ScCu4P2, slab cut parallel to the (11-20) plane, thickness: approx. 8 Å, indexing: ordered cell, substitution: Au for outermost Cu; GGA-PBEsol; density of states within about 0.2 eV of the Fermi energy: 0.263 states/eV per atom
Rb2CdF2Cl2, slab cut parallel to the (100) plane, around 9 Å in thickness, indices relative to the ordered structure's axes; HSE; CBM depth below vacuum: 1.77 eV
cuprite cuprous oxide, (311) slab, slab thickness = 3.8 Å; MACE-MPA-0 (machine-learned potential); E_surf: 0.78 J m⁻²
LaBi2AlO6 [R3], Sc replacing La, 1-in-4 replacement; DD-r²SCANH; theoretical maximum gap around the Fermi energy: 4.361 eV; theoretical energy separation between the highest filled and lowest empty states: 4.361 eV
Ta2RuNiSn2 [I-42d], (110) slab, slab thickness = 6.4 Å; GGA-PBEsol; theoretical electronic band gap: 0.00 eV
SrAu2AgAl2, slab cut parallel to the (11-20) plane, ~9 Å thick, outermost Ag replaced by Cd; r²SCAN (remark: doubtful); E_vac − EF: 3.91 eV
BaZrP2 [R-3m], neutral Li interstitial, 28-atom cell; r²SCAN; greatest distance moved by any host atom: 0.194 Å
Nb4W2Mo3 [P-3m1]; HSE; theoretical electronic band gap: 0.00 eV
RbScS2, (11-20) film, about 10 Å thick, with K for the outermost Rb; HISS; theoretical electronic band gap: 3.17 eV
InGaNAs [Cm], (010) slab, slab thickness = 3.7 Å; r²SCAN; CBM depth below vacuum: 3.63 eV
Pd2Ag7 [P-31m], (0001) surface, 13.9 Å film; HSE (remark: doubtful); E_vac − EF: 4.23 eV
Gd3Ni3Al2Ga [Amm2]; r²SCAN; magnetic moment: 2.47 μB/atom